Calculated properties

At the B2GP-PLYP-D3(BJ)//ωB97X-D3(BJ) level, gaseous GaHI2 (name: hydridodiiodogallium) shows a vertical ionization energy of 9.50 eV.
At the optB88-vdW//rev-vdW-DF2 level, marcasite-type ruthenium diphosphide (remark: not checked against measurements) shows a harmonic enthalpy of formation at 298 K (from solid Ru and black phosphorus) of -0.594 eV/atom.
At the RPBE level, the Σ17 (410)[001] symmetric tilt grain boundary in L12 Al3Sc (remark: not checked against measurements) shows a grain boundary energy of 0.767 J/m².
At the one-shot HSE06 on r²SCAN+rVV10 orbitals and geometries level, a free-standing (101) film of 4 cation layers cut from anatase (I41/amd) TiO2 (2×1 cell, with 2 × (O replaced by 2 F) on each face per 39 Å² cell) (remark: this method missed its lab check; the k-mesh can miss a band edge) shows an ionisation energy (from the bulk band edge, mean of both faces) of 10.24 eV.
According to RPBE//rev-vdW-DF2, SiClF2 on the Ni/Si-terminated NiSi(010) surface (b < a < c setting) (remark: the same calculation in rev-vdW-DF2 missed its lab check) has a formation energy (against HF(g), SiH4(g), HCl(g) and H2(g)) of -3.18 eV.
According to r²SCAN+rVV10, HfO2 (amorphous, initially bare) after 2-for-1 substitution of Br for O at 5.0 O sites per square nanometer (surface unit cell of 1.20 nm²) (remark: a rebuilt layer, which a real surface needn't reach; one patch of a glass that a learned potential made) has a number of broken back bonds in the cell of 4.
At the r²SCAN+rVV10 level, Mo_3/H:Si(100)-(2×1), each dimer atom singly H-capped (lowest-energy isomer located, incl. any surface reaction) (remark: this method missed its lab check; it reacts with the surface, and a lower structure may well be missing) shows an energy per atom relative to the bulk metal of 2.23 eV and a binding energy per atom against free atoms (positive if bound) of 3.76 eV.
According to PBEsol, oxygen-deficient ferroelectric o-phase Hf0.5Zr0.5O2 (Pca2_1), uncompensated, O-site vacancy fraction 1.56% ((111) layer biaxially strained by +2%, one Hf16Zr16O63 quasirandom cell, no configurational averaging) (remark: not checked against measurements) has a mean static permittivity (at fixed strain) of 26.8, a static permittivity normal to the film (at fixed strain) of 25.3, a mean optical permittivity of 5.54, a static permittivity along the long axis a (at fixed strain) of 22.9, a static permittivity along b (at fixed strain) of 29.6 and a static permittivity along the polar axis c (at fixed strain) of 28.1.